At the r2SCAN+rVV10 level, spinel Sc2MgTe4 shows a formation energy of -1.32 eV per atom.

According to DFT-r2SCAN, MgKAs (P4/nmm) has a formation energy of -0.85 eV per atom.

At the DFT-r2SCAN level, Ni6SiB (P4/mmm) shows a formation energy of -0.15 eV per atom.

At the DFT-r2SCAN level, CoAsS (Pmn21) shows a formation energy of -0.48 eV per atom.